Va(B)^0 in GaBP2 in R3m (28-atom supercell, elemental reference states) was studied in rev-vdW-DF2 (remark: doubtful: it includes the strain energy of another functional's geometry), where its formation enthalpy equals 0.95 eV.
Within DFT (PBEsol), a two-dimensional crystal of AlTe is found to have an IP of 4.84 eV.
Within MACE-MPA-0 (machine-learned potential), Zn(Ga) in AlGaO3 in R3c (1 out of 8) is found to have a substitution energy E_sub of 2.24 eV.
Within DFT (PBEsol), the (111) surface plane of fluorite-type Sn2Pt (3.7 Å slab) is found to have a γ_surf of 0.74 J m-2.
The (110) surface of MoNiSi in F-43m (9.9 Å film) was studied in r2SCAN meta-GGA, where its workfunction equals 4.93 eV.
Within r2SCAN meta-GGA, Si(Ge) in A15 V3Ge in Pm-3n (1 out of 8) is found to have a substitution energy E_sub of -0.52 eV.
In experiments on ZnO (phase not stated), the band gap is 3.4 eV (intrinsic, undoped). Within HSE06@PBE, ZnO in P4_2/mnm is found to have a calculated energy band gap of 2.49 eV.
Within DFT-LDA, a (010)-cut slab of RhSi (approx. thickness 9 Å, Co instead of the outermost Rh) is found to have a DOS within ~0.2 eV of E_F of 0.438 states/eV per atom.